Calculated properties

film of Sr(001) on Al-terminated 211 MAX-type Ti2AlC(0001)
functional: r2SCAN+rVV10
ideal work of separation (W_sep): 1.12 J m-2
work of adhesion (capped at twice the metal surface energy): 0.84 J m-2
contact angle: 0 degrees
interface distance d_int: 2.71 angstrom

TaON(11-1) [P21/c]/AgInTe2(001) [I-42d] interface
functional: r2SCAN+rVV10
separation work: 0.61 J m-2
smallest cross-interface atomic separation: 2.15 angstrom
interface dipole barrier: -0.86 eV